With r²SCAN, we obtain for Zr₂Cr₄Si₅ [Ibam, #72] an average Bader charge of Zr of 1.41 e, an average Bader charge of Cr of 0.48 e and an average Bader charge of Si of -0.95 e.
With r²SCAN, we obtain for Sr₂Ir₄AlSi₃ [P-4m2, #115] an average Bader charge of Sr of 1.38 e, an average Bader charge of Ir of -1.84 e, an average Bader charge of Al of 1.98 e and an average Bader charge of Si of 0.87 e.